Computed values

With LAK on r²SCAN geometries, we obtain for an O atom (bonded to 2 In and 1 Zn; 3.19 Å from the defect) at an O vacancy holding one H (charge +1; as H on metal; the missing O was bonded to 2 In and 2 Zn; nearest metals Zn at 1.8 Å, In at 2.2 Å, In at 2.2 Å, Zn at 2.9 Å and Zn at 3.5 Å) in amorphous oxide with a metal composition of In:Ga:Zn = 5:1:3 (remark: such values missed their lab check; a learned potential made the glass) a quadrupole coupling C_Q of ¹⁷O of 4.83 MHz. With LAK on r²SCAN geometries, we obtain for an O atom (bonded to 2 In and 2 Zn; 3.16 Å from the defect) at an O vacancy holding one H (charge +1; as H on metal; the missing O was bonded to 3 In and 1 Zn; nearest metals Zn at 2.0 Å, In at 2.1 Å, In at 2.2 Å, In at 2.8 Å and In at 3.5 Å) in amorphous In-Zn oxide (In:Zn = 2:1) (remark: such values missed their lab check; a learned potential made the glass; the sign means little, as η is near 1) a quadrupole coupling C_Q of ¹⁷O of -1.60 MHz.